Computed values

a-Si3N4 slab terminated by NH2 (4.3 nm⁻²) and NH (4.3 nm⁻²), RuO4 adsorbed on a full inhibitor layer of octylphosphonic acid (bound by OctPO3H2 + NH2* → PC8H18O3* + NH3; 4.3 per nm²), lateral cell area 1.16 nm², under 10 Pa of gas
functional: transition-state theory on rev-vdW-DF2//r2SCAN+rVV10
remark: not checked against measurements; one patch of a glass that a learned potential made; the slab has a lower form; with estimated vibrations
log10 of the equilibrium site occupancy (fraction of sites) by the intact molecule at 250 °C, neglecting reactions: -9.5

TiN(111), with a full layer of O in the places of the next N, and H on one O in three versus methylated amorphous SiO2 (a model of SiOCH), with 2.8 Si-CH3 and 1.4 OH per nm², initial uptake of tricarbonyl(trimethylenemethane)ruthenium after the inhibitor bis(dimethylamino)dimethylsilane (100 Pa; a layer with a one-molecule gap in each cell wherever it stays, which leaves SiOCH with none), precursor at 10 Pa
functional: transition-state theory on rev-vdW-DF2//r2SCAN+rVV10 (no better than guessing on published processes)
remark: this method missed its lab check on sticking probabilities; first steps on ideal surfaces, not a film's selectivity; one patch of a glass that a learned potential made; the limits are for a further step that takes 1 s or no time; the slab may have a lower form; this approach missed its lab check on selectivity; uptake on SiOCH may be too low; uptake on oxidised TiN is rough
log₁₀ of uptake rate on oxidized TiN over SiOCH (lower limit, 250 °C): -4.5
log₁₀ of uptake rate on oxidized TiN over SiOCH (lower limit, 350 °C): -5.5
upper limit of the base-10 logarithm of the uptake rate on oxidised TiN relative to SiOCH at 250 °C: -2.1
upper limit of the base-10 logarithm of the uptake rate on oxidised TiN relative to SiOCH at 350 °C: 0.8